Calculated properties

| compound | space group | theory | result |
|---|---|---|---|
| Cs2MoCl4F2 | C2/m | r²SCAN+U+rVV10 shifted to the HSE06 gap | long-wavelength index of refraction 1.75; high-frequency relative permittivity 3.08; refractive index at 589 nm 1.80; long-wavelength birefringence 0.128; double refraction for 589 nm light 0.163; energy at which direct absorption first reaches 1 per micrometre 3.50 eV |
| triclinic C₁₇H₁₃FN₂OS | P1̄ | r²SCAN+rVV10 shifted to the HSE06 gap | long-wavelength index of refraction 1.96; high-frequency relative permittivity 3.84; refractive index at 589 nm 2.15; long-wavelength birefringence 0.500; double refraction for 589 nm light 0.833; energy at which direct absorption first reaches 1 per micrometre 2.62 eV |
| tetragonal ZnLaSbO | P4/nmm | r²SCAN shifted to the HSE06 gap | long-wavelength index of refraction 3.19; high-frequency relative permittivity 10.2; refractive index at 589 nm 3.83; long-wavelength birefringence 0.163; double refraction for 589 nm light 0.474; energy at which direct absorption first reaches 1 per micrometre 2.04 eV |
| tetragonal MnZnMg₃₀O₃₂ | P4/mmm | r²SCAN+U shifted to the HSE06 gap | long-wavelength index of refraction 1.71; high-frequency relative permittivity 2.92; refractive index at 589 nm 1.73; long-wavelength birefringence 0.000; double refraction for 589 nm light 0.000; Abbe's number 62 |
| monoclinic PuCo₂Br₈ | C2/m | r²SCAN+U+rVV10 shifted to the HSE06 gap | long-wavelength index of refraction 2.19; high-frequency relative permittivity 4.79; refractive index at 589 nm 1.72; long-wavelength birefringence 0.167; double refraction for 589 nm light 0.548; energy at which direct absorption first reaches 1 per micrometre 1.37 eV |
| trigonal YBaIO₆ | P312 | r²SCAN shifted to the HSE06 gap | long-wavelength index of refraction 1.77; high-frequency relative permittivity 3.13; refractive index at 589 nm 1.79; long-wavelength birefringence 0.052; double refraction for 589 nm light 0.055; Abbe's number 43 |
| rhombohedral SrTlSeCl | R3m | r²SCAN+rVV10 shifted to the HSE06 gap | long-wavelength index of refraction 2.20; high-frequency relative permittivity 4.84; refractive index at 589 nm 2.33; long-wavelength birefringence 0.009; double refraction for 589 nm light 0.017; Abbe's number 12 |
| orthorhombic Mn₃Cs₂Se₄ | Ibam | r²SCAN+rVV10 shifted to the HSE06 gap | long-wavelength index of refraction 2.18; high-frequency relative permittivity 4.75; refractive index at 589 nm 2.29; long-wavelength birefringence 0.071; double refraction for 589 nm light 0.091; Abbe's number 15 |